Simulation summary

LAK run on monoclinic Sn3Ge5 [Cm, no. 8] finished: average DOS within approximately ±0.4 eV of the Fermi level = 0.048 states/eV per atom
optB88-vdW run on hexagonal Mg2RuGa (10-10) [P63/mmc, no. 194], 7.5 Å thick finished: work function φ = 3.68 eV
MACE-MPA-0 (machine-learned potential) run on Mg7ZnO8 [Cm], neutral O vacancy (site 2 of 8), 32-atom cell, from the pure elements finished: formation enthalpy = 5.89 eV
DFT (r2SCAN) run on Ta3Nb4Rh, thin (110)-oriented layer, ≈9 Å thick, Nb → Zr substitution at the outermost Nb sites finished: work function φ = 4.11 eV
HISS+SOC run on orthorhombic Cd2HgSSe2 [Cmc21, no. 36] finished: calculated E_gap = 1.46 eV
hybrid DFT (HSE06) run on PbFCl-type NdSeF finished: net spin moment = 1.00 μB per atom
AM05 run on β-MoB (100), 7.8 Å thick finished: average DOS within approximately ±0.2 eV of the Fermi level = 0.630 states/eV per atom
PET-OMat-S (machine-learned potential) run on orthorhombic Ag2Cu7 [Immm, no. 71] (remark: without LO-TO splitting) finished: ω_max(Γ) = 242 cm⁻¹
HISS run on Sc4TiIn5 [P4/mmm], (110) surface, 8.8 Å film finished: average DOS within approximately ±0.2 eV of the Fermi level = 0.320 states/eV per atom, electron spin polarization in an energy window around EF = -17.50 %, maximum atom-resolved spin moment = 1.493 μB
DFT (LDA) run on α-V2O5 [Pmmn, no. 59], Cu atom occupying a vanadium lattice site, on 1 of 8 sublattice sites (remark: doubtful: it includes the strain energy of another functional's geometry) finished: substitution energy E_sub = 10.77 eV
DFT (r2SCAN) run on SrBiO3 [R3] finished: GH = 36.76 GPa, Young's modulus E in the Hill approximation = 97.73 GPa, stiffness matrix element C11 = 169.4 GPa, stiffness matrix element C12 = 106.7 GPa, stiffness matrix element C13 = 59.24 GPa, stiffness matrix element C33 = 111.7 GPa
hybrid DFT (HSE06) run on orthorhombic CrCoNiPt [Pmmm, no. 47] (remark: doubtful) finished: B0 = 136 GPa